Compound & Space group & System & Functional & Remark & Result \\
\hline
a-Al2O3/a-SiO2 stack & - & Al atom (bonded to 1 H at 1.61 Å and 3 O at 1.72 to 1.83 Å; bonded to the added H; 2.4 Å into the amorphous Al2O3 from the interface) at an O vacancy with added 2 H (charge 0; 0.8 Å into the amorphous Al2O3 from the interface) in a stack & HSE06 hybrid DFT & one small model of the interface & IAO partial charge on Al in the ground state 1.20 e \\
amorphous In-Ga-Zn oxide (In:Ga:Zn = 2:1:2) & - & O atom (bonded to 1 In, 1 Ga and 2 Zn; 3.32 Å from the defect) at interstitial H (charge -1; as a hydroxyl; nearest metals Ga at 2.3 Å, Ga at 2.5 Å, Ga at 2.6 Å, Zn at 2.6 Å and In at 2.6 Å) & r2SCAN meta-GGA & not checked against measurements; a learned potential made the glass; metals trap two of the electrons, and in HSE06 such forms are almost never as stable as charge +1; includes a lasting rearrangement of the glass; without the cell's charged background, about 0.2 eV higher per unit of positive charge; with the core hole its sign may differ & initial-state O 1s binding energy relative to the average for oxygen in the defect-free film 0.53 eV; initial-state contribution to the O 1s binding energy shift, referenced to the same atom with no defect present -0.35 eV \\
Si dangling bond (backed by three C) with added O near the interface of nitrided SiO2 on the polar faces of 4H-SiC & - & 0.7 Å into the 4H-SiC from interface 1, the Si face, (0001), of 4H-SiC against nitrided SiO2 & HSE06 hybrid DFT & one site in one model; the passivant also bonds to other atoms & total spin moment in charge state -1 0.00 μB; O–Si bond length, the shortest bond of the O atom, in charge state -1 1.632 Å; IAO partial charge on O (charge state -1) -0.90 e \\
(101) surface of α-cristobalite SiO2 with 4.9 Q³ silanols per nm² & - & reaction In-O-H* + AlMe3 → In-O-AlMe2* + CH4 (next cycle's ligand exchange; following O-H* + InMe3 → O-InMe2* + CH4 and then O-InMe2* + H2O → O-InMe(OH)* + CH4 and then O-InMe(OH)* + H2O → O-In(OH)2* + CH4; the grafted In is bonded to one O and one OH of the surface), 1.63 nm² cell & r2SCAN+rVV10 & not checked against measurements; the starting surface has a lower form & ΔE_ads of the pre-reaction complex (negative when bound) -1.93 eV; final-state energy with the by-product desorbed, referenced to the isolated reactants -2.27 eV; reaction energy ΔE from non-interacting reactants to adsorbed products, desorption not included -2.49 eV; ΔE for desorption of the volatile product 0.22 eV \\
amorphous Ru37Ta37N26 with one added Zr atom & - & relaxed from the largest voids, mean over sites & r2SCAN meta-GGA & a learned potential made the glass & net Bader charge on Zr in the relaxed resting position 1.85 e; V_B(Zr), relaxed site 11.8 Å³; Zr magnetic moment at the energy minimum 0 μB; nearest-neighbor distance of Zr in the relaxed structure 2.11 Å \\
a-HfO2/a-SiO2 stack & - & Hf atom (bonded to 5 O at 1.95 to 2.20 Å and 1 H at 2.02 Å; bonded to the added H; 0.8 Å into the amorphous HfO2 from the interface) at an O vacancy with added H (charge +1; 1.2 Å into the amorphous HfO2 from the interface) in a stack & HSE06 ΔSCF & atoms' shifts narrowly missed their lab check; one small model of the interface; the frozen core made Hf's shifts 21% too large in test molecules & Hf 4f CLS vs. mean BE inside defect-free a-HfO2 0.32 eV \\
clean anatase TiO2(001) & - & etch step HBr(g) → Br (on 1 Ti) + H (on 1 O), with the surface's Ti-O parted (HBr splitting its H-Br bond, starting over Ti and O), 1.28 nm² cell & r2SCAN+rVV10 & not checked against measurements; the surface is metastable, as it has a lower form & reaction energy from the separated reactants to the product -2.28 eV \\
gas-phase DEA channel BH2(NiPr2) + e⁻ → BH2⁻ + NiPr2 & - & - & CCSD(T)//ωB97X-D3(BJ) & not checked against measurements; a ground state's spin is unsure & thermochemical onset at 0 K 5.33 eV \\
hydroxylated rutile SnO2(110), with 4.7 terminal OH and 4.7 bridging OH per nm² & - & ordered monolayer of the aminosilane C10H17NSi (O-H* + R-SiMe2(NMe2) → O-SiMe2R* + HNMe2, R = phenyl), 3.11 molecules per nm², 2 per cell & BEEF-vdW on rev-vdW-DF2 geometries & not checked against measurements; sensitive to the slab's thickness & average reaction energy per adsorbate (uncoated surface and gas as reference, negative = favourable) -0.05 eV \\
w-aluminum nitride & - & Co on the Al site (Co_Al), charge -2, spin 1, about C1 symmetry, nucleus: N with 3 Al at 1.81 to 1.82 Å and 1 Co at 2.11 Å, 2.11 Å from the atom with the most spin & PBEsol on HSE06 geometries & - & ¹⁴N isotropic hyperfine coupling constant 2.24 MHz; axial part b of the ¹⁴N hyperfine interaction (A∥ = a_iso + 2b) 1.03 MHz; integrated spin magnetization in the atom's Voronoi volume 0.028 electrons \\
zinc-blende SiGe & F-43m & S on Si's site, an ordered alloy, charge +1, spin 1/2, about Td symmetry & DD-PBE0 on HSE06 geometries & - & total net spin on germanium atoms 0.67 electrons; total net spin on sulfur atoms 0.06 electrons; total net spin on silicon atoms 0.28 electrons \\
corundum (alumina) & - & Mo on the Al site (Mo_Al), charge -1, spin 1, about C3 symmetry, nucleus: Mo with 6 O at 2.10 to 2.12 Å, part of the defect and with the most spin & PBEsol on HSE06 geometries & not checked against measurements & C_Q(⁹⁵Mo) 6.74 MHz \\
bare monoclinic HfO2(-111) & - & O atom (bonded to H and C, and to Hf of the surface; donating an H bond to O) of intact adsorbed EtCOOH, coverage 0.76 per nm² & r2SCAN ΔSCF on r2SCAN+rVV10 geometries & not checked against measurements; at best metastable, as a reacted form is lower; a bond of the surface opens & core-level O 1s binding-energy shift (relative to O bonded to H and C in gaseous EtCOOH) -2.30 eV; initial-state part of the O 1s shift (relative to O bonded to H and C in gaseous EtCOOH) -0.10 eV; final-state (screening) part of the O 1s shift (relative to O bonded to H and C in gaseous EtCOOH) -2.20 eV \\
GaN(0001), with three Cl for every four top Ga atoms & - & etch step *GaCl + *N + HF(g) + HF(g) → *GaCl-F + *N-H + HF(g), where F is shared with Ga and Ga (HF splitting its H-F bond over GaCl and N, with a second HF as the proton's relay), at a site where one N atom starts bonded to Ga at 1.93, Ga at 1.94, Ga at 1.95, Ga at 1.98 Å, 1.05 nm² cell & ωB97M-V//r2SCAN+rVV10 & not checked against measurements; other bonds change too; the polar slab has an unscreened field & E_ads of both molecules together before reaction (negative if bound) -0.97 eV; overall reaction energy at the most favorable site found, separated reactants to separated products 0.40 eV \\
rhodium silicide & Pnma & vacancy-mediated migration of Os, on Rh's site, paired with a vacancy of Rh, axes b < a < c, rich limits set by the pure elements or spontaneous vacancies, ignoring other compounds & r2SCAN meta-GGA & this method missed its lab check; diffusion in real samples may be far faster & activation energy of diffusion with equilibrium vacancies, Rh-rich 6.05 eV; activation energy of diffusion with equilibrium vacancies, Si-rich 4.36 eV \\
monoclinic zirconia & P2_1/c & H–Y complex (H_i–Y_Zr), charge +1, spin 1/2, about C1 symmetry, nucleus: O with 2 Zr at 2.03 to 2.10 Å and 1 Y at 2.16 Å, 2.74 Å from the atom with the most spin & HSE06 hybrid DFT & a lower, rearranged state exists & ¹⁷O Fermi contact term -2.34 MHz; electron–nuclear dipolar coupling constant T for ¹⁷O (A∥ = A_iso + 2T) -2.49 MHz; integrated spin magnetization in the atom's Voronoi volume 0.013 electrons; site-projected net spin of p character (PAW sphere) 0.012 electrons \\